Computed values

When Gd1 O4 Zr1 in P-1 is calculated with r2SCAN, the enthalpy of formation is -3.37 eV atom⁻¹.

We ran HSE06 on Be1 Fe1 Si1 in Fdd2 and found that its theoretical minimum vertical gap between the valence and conduction bands is 1.64 eV.

We ran r2SCAN on CaIr3 in P3m1 and found that its theoretical energy band gap is 0.00 eV.

When Ca1 Mn3 Sc5 in P2<sub>1</sub>/m is calculated with r2SCAN, the mean atomic volume is 22.9 Å3/atom.